Simulation summary

r2SCAN+rVV10 predicts that the reaction SnH3* → SnH2* + H* (decomposition of an adsorbed fragment; the group's H moves to a surface Si atom that is three or more bonds from its site, and its Sn atom bonds to a surface Si atom that is two bonds from its site) at the two atoms of one dimer (Si-SnH3 and Si-H) on otherwise bare Si0.5Ge0.5(001)-2×1 surface, biaxially strained by −2.0% to match the in-plane lattice of Si (A = 2.36 nm² per surface cell) (remark: a state with two lone dangling bonds may have a lower, spin-polarized form; one random arrangement of the alloy) has a ZPE(final state) − ZPE(initial state) of 0.04 eV. r2SCAN+rVV10 predicts that the etch step (*Si)3SiCl + F(g) → Si-F-Si, with the radical bridging the two atoms whose bond has parted (F• breaking the Si-Si back bond) on Si(111) with one Cl on each top Si atom (surface area of 1.15 nm² per cell) (remark: its electronic state is in doubt) has a zero-point correction to ΔE_r, infinitely separated reactants to product of 0.06 eV. r2SCAN+rVV10 gives the reaction SnCl3* + H* → SnCl2* + HCl(g) (elimination from an adsorbed fragment; the group's Cl leaves with the other site's H) at two bonded surface atoms (Ge-SnCl3 and Ge-H) on otherwise H-terminated Ge(110) (A = 1.36 nm² per surface cell) (remark: the path's product lies well above the lowest) a change in the reaction energy on including ZPE, with the products fully separated of -0.07 eV. r2SCAN+rVV10 predicts that the reaction O-Zr(NEtMe)3* + OH → O-Zr(NEtMe)2(OH)* + NEtMe (ligand's substitution by a radical; following O-H* + Zr(NEtMe)4 → O-Zr(NEtMe)3* + HNEtMe; the grafted Zr is bonded to one O and one OH of the surface) on α-cristobalite SiO2(101) with 4.9 single silanols per nm² (1.63 nm² cell) has a zero-point correction to ΔE_rxn, from the separated reactants to the separated products of 0.00 eV.